compound  case  theory  remark  result
W_Ge-doped rutile-type GeO2 (P42/mnm) at 4.17% Ge-site occupancy (1.5×10^21 cm^-3)  periodic array of neutral dopants, at the undoped r2SCAN lattice, site symmetry mmm, no spin-orbit coupling  DFT (r2SCAN)  the same calculation in HSE06 missed its lab check; another form is close in energy, and other methods may prefer it; dopant states pin the Fermi level, so the carrier count is an estimate  cc component of the optical mass tensor for undoped host bands rigidly filled to the same electron density 0.249 m_e; conductivity effective mass perpendicular to c (pristine host, rigid-band model, same electron density) 0.315 m_e
P-4m2 Si3Ge with 3.8×10²⁰ Tl atoms/cm³ occupying 3.12% of the Ge positions  ordered alloy, periodic array of neutral dopants, at the undoped r2SCAN lattice, no spin-orbit coupling  HSE06 on r2SCAN geometries  this method missed its lab check  rigid-band c-axis hole optical mass of the dopant-free host at the same carrier concentration 0.329 m_e; optical (conductivity) effective mass of holes normal to the c axis (undoped host, RBA, same carrier density) 0.333 m_e
InAlP2 (P-4m2) with C on 6.25% of the P sites (1.4×10²¹ cm⁻³)  ordered alloy, periodic array of neutral dopants, at the undoped r2SCAN lattice, no spin-orbit coupling  HSE06 on r2SCAN geometries  this method missed its lab check  rigid-band c-axis hole optical mass of the dopant-free host at the same carrier concentration 0.690 m_e; optical (conductivity) effective mass of holes normal to the c axis (undoped host, RBA, same carrier density) 0.656 m_e
zirconium-doped α-Ga2O3, R-3c, with Zr substituting for 1.56% of the Ga atoms (6.5×10²⁰ /cm³)  periodic array of neutral dopants, at the undoped r2SCAN lattice, no spin-orbit coupling  LAK on r2SCAN geometries  the same calculation in HSE06 missed its lab check  cc component of the optical mass tensor for undoped host bands rigidly filled to the same electron density 0.389 m_e; conductivity effective mass perpendicular to c (pristine host, rigid-band model, same electron density) 0.371 m_e
ZnO (P63mc) with Sc on 1.39% of the Zn sites (5.9×10²⁰ cm⁻³)  periodic array of neutral dopants, at the undoped r2SCAN lattice, no spin-orbit coupling  DFT (r2SCAN)  the same calculation in HSE06 missed its lab check  cc component of the optical mass tensor for undoped host bands rigidly filled to the same electron density 0.385 m_e; conductivity effective mass perpendicular to c (pristine host, rigid-band model, same electron density) 0.401 m_e
P3̅m1 HfS2 with Ta at 1.7×10²¹ cm⁻³ on 11.1% of Hf sites  bulk layered crystal, periodic array of neutral dopants, at the undoped r2SCAN+rVV10 lattice, no spin-orbit coupling  r2SCAN on r2SCAN+rVV10 geometries  the same calculation in HSE06 missed its lab check  cc component of the optical mass tensor for undoped host bands rigidly filled to the same electron density 7.52 m_e; conductivity effective mass perpendicular to c (pristine host, rigid-band model, same electron density) 0.497 m_e